| compound | symmetry | system | functional | remark | result | observed |
|---|---|---|---|---|---|---|
| Hf2GeSiO8 | C2 | - | HSE06@PBE | - | calculated widest gap near the Fermi level 6.344 eV; calculated gap between filled and empty levels 6.344 eV | - |
| PdCo (11-20) | No. 187 | thickness t = 7.9 Å | DFT-PBE | - | net magnetic moment 1.14 μB/atom | - |
| ordered BaZr<sub>0.5</sub>Ti<sub>0.5</sub>O<sub>3</sub> | No. 225 | substitutional hafnium on the zirconium site, 1 out of 4 | DFT-PBE | doubtful | substitution energy -0.39 eV | - |
| YTe3 | Cmcm | - | vdW-DF-cx | doubtful: it includes the strain energy of another functional's geometry | formation energy -0.98 eV/atom | - |
| ordered Cd<sub>0.5</sub>Zn<sub>0.5</sub>Te (11-20) | No. 156 | thickness t = 6.6 Å | DFT-PBE | - | electron affinity 3.43 eV | - |
| ordered BiSbS<sub>1.5</sub>Te<sub>0.5</sub>Se | No. 6 | - | PBE+D3(BJ) | - | calculated band gap 0.46 eV | - |
| CuPt-ordered In<sub>0.5</sub>Al<sub>0.5</sub>P | - | neutral indium on the aluminum site, 28-atom simulation cell | BLYP | - | calculated widest gap near the Fermi level 1.587 eV; calculated gap between filled and empty levels 1.587 eV | In0.5Al0.5P (alloy, F-43m): smallest direct gap = 2.61 eV (film, 6e+17 carriers per cm³, p-type cladding layer in laser structure, photoreflectance) |
| MoHfN<sub>2</sub> (11-20) | No. 187 | thickness t = 5.9 Å | DFT (LDA) | doubtful: it includes the strain energy of another functional's geometry | surface energy 2.80 J/m2 | - |